Computed values

Q: What does PBEsol give for La2Rh4PtBi3 in P-4m2?
A: The minimum optical phonon frequency ω_min at the Γ point (imaginary modes negative) is 38.18 cm^-1.

Task: estimate the PBEsol result for In4P2AsSb in P3m1.
Answer: minimum optical phonon frequency ω_min at the Γ point (imaginary modes negative) 27.33 cm^-1